| compound | case | theory | remark | result |
|---|---|---|---|---|
| amorphous InGaZnO4 (quenching rate = 3 K/ps) with one O atom replaced by N | O site coordinated by one Ga (1.85 Å), two Zn (1.97, 2.14 Å) and one In (2.21 Å) in the pristine host, Fermi level at CBM, relative to ½N2 and ½O2 | DD-PBE0 | a learned potential made the glass; not checked against measurements, and a related check on crystals missed; a single hole may be bound too weakly; one site in one model | energy required to form the defect in charge state 0 4.71 eV |
| N_O in amorphous In-Ga-Zn-O (In:Ga:Zn = 3:1:1) | oxygen position formerly bound to zinc (2.07 Å) and indium (2.12, 2.16, 2.22 Å), electron chemical potential at the CBM, atomic references ½N2 and ½O2 | HISS | a learned potential made the glass; not checked against measurements, and a related check on crystals missed; a single hole may be bound too weakly; one site in one model | energy required to form the defect in charge state 0 5.27 eV |
| TiCp adsorbed on Si-terminated C54-TiSi2(111) | - | optB88-vdW//rev-vdW-DF2 | the same calculation in rev-vdW-DF2 missed its lab check | formation energy referenced to solid Ti and gas-phase CH4 and H2 3.07 eV |
| substitutional nitrogen impurity (N_O) in an amorphous oxide of In and Ga in the atomic ratio 2:1 | oxygen position formerly bound to gallium (1.83 Å) and indium (2.03, 2.11 Å), electron chemical potential at the CBM, atomic references ½N2 and ½O2 | HSE06 (relaxed in HSE06) | a learned potential made the glass; not checked against measurements, and a related check on crystals missed; one site in one model | energy required to form the defect in charge state +1 5.29 eV; energy required to form the defect in charge state 0 4.79 eV; energy required to form the defect in charge state -1 4.33 eV |
| Cp adsorbed on Mo(110) precovered with 10.7 O per nm² | 1.12 nm² cell | RPBE//rev-vdW-DF2 | the same calculation in rev-vdW-DF2 missed its lab check on clean surfaces; the layer has a lower arrangement that the search missed | E_f (vs. CH4(g), H2(g)) 6.28 eV; change in adsorption energy relative to the clean surface (positive = weaker binding) 0.95 eV |
| Sc(Me-amd)2 adsorbed on Sc/Si-terminated ScSi(010) (axes c < a < b) | Me-amd: N,N'-dimethylacetamidinate | rev-vdW-DF2 | this method missed its lab check; the program warned about an electronic state | E_form using solid Sc and CH4, NH3 and H2 gases as references 3.09 eV |
| amorphous indium gallium oxide (In:Ga = 3:1 in atomic ratio) with interstitial fluorine | site occupied as fluoride at defect charge -1, F lying 2.02 Å from one Ga and 2.39 and 2.44 Å from two In cations, electron chemical potential at the CBM, ½F2 reference state | HSE06 (relaxed in HSE06) | a learned potential made the glass; not checked against measurements; one site in one model | energy required to form the defect in charge state -1 -2.47 eV |
| CHOH adsorbate on CoSi2(111), Si-terminated | - | rev-vdW-DF2 | this method missed its lab check | ΔE_f (vs. CH4(g), H2O(g), H2(g)) 1.57 eV |
| SiF2CH3 adsorbate on Mo3Si(110), Si-terminated | - | RPBE//rev-vdW-DF2 | the same calculation in rev-vdW-DF2 missed its lab check | E_form using CH4, SiH4, HF and H2 gases as references -2.11 eV |
| cyclo[C(CHCH3)CCHCHCH](ads) on NiSi2(111), Si-terminated | - | RPBE//rev-vdW-DF2 | the same calculation in rev-vdW-DF2 missed its lab check | E_f (vs. CH4(g), H2(g)) 8.99 eV |
| surface-adsorbed cyclo-CH2CHCHCHCHCH on Si-terminated, (10-11)-oriented hexagonal MoSi2 | - | r2SCAN+rVV10//rev-vdW-DF2 | the same calculation in rev-vdW-DF2 missed its lab check | E_f (vs. CH4(g), H2(g)) 6.46 eV |
| V_N near the SiO2/Si3N4 interface | 1.8 Å inside amorphous Si3N4 from interface 1, site with 3 bonds to Si, E_F set at E_V of amorphous Si3N4, exchange with N2 molecules | HISS | one site in one model; not checked against measurements | formation energy of the -1 charge state 7.77 eV |